First-principles data

ZrH2Cl6 [C2/c] by DFT-HSE06 -> calculated band gap Eg 4.69 eV
Cr3CoIr12 intermetallic [P4/mmm] by DFT-r2SCAN -> μ_Co -1.92 μB